First-principles data

low-density a-InGaZnO₄ model with ρ = 4.75 g·cm⁻³, Zn atom (bonded to 3 O; 3.38 Å from the defect) at an O vacancy holding one H (charge -1; as H on metal; the missing O was bonded to 3 In; nearest metals In at 2.0 Å, In at 2.2 Å, In at 2.3 Å, Ga at 3.2 Å and Zn at 3.6 Å) | DFT (r2SCAN) (remark: such values missed their lab check; a learned potential made the glass; it may ionize in a larger cell; metals trap two of the electrons, and in HSE06 such forms are almost never as stable as charge +1) | quadrupole coupling C_Q of ⁶⁷Zn 50.8 MHz | field-gradient asymmetry η 0.65